At the GGA-PBEsol level, the band of the bend of OH bonded to Si (mixed with the Si-O stretch of OH bonded to Si; motion of the slab's own bonds; one mode per cell) at the reacting site before the step O-SiMe3* + SiH2(NEt2)2 → O-SiH2(NEt2)* + SiMe3(NEt2) (earlier: SiMe3(NMe2) binds at O-H and loses NMe2 as HNMe2) on α-cristobalite SiO₂(101) surface with 4.9 single silanol groups per nm² (1.6 nm² cell) (remark: such values missed their lab check in r2SCAN+rVV10) shows a harmonic wavenumber of 988 cm-1.